Task: estimate the r²SCAN+D3(BJ)-ATM result for the (100) surface plane of ZnInNO (space group Pca21) (film thickness 14.7 Å).
Answer: surface energy 1.4 J/m²

Task: estimate the r²SCAN result for the (100) surface plane of FrAlGe (space group P4/nmm) (film thickness 10.8 Å).
Answer: surface energy 0.4 J/m²

Task: estimate the SevenNet-l3i5 (machine-learned potential) result for the (100) surface plane of HfFe4Ge2 (space group P42/mnm) (film thickness 3.5 Å).
Answer: surface energy 1.6 J/m²

Q: What does r²SCAN+rVV10 give for the (001) surface plane of Pt4Ag (space group C2/m) (film thickness 6.0 Å) (remark: doubtful: it includes the strain energy of another functional's geometry)?
A: The surface energy is 2.2 J/m².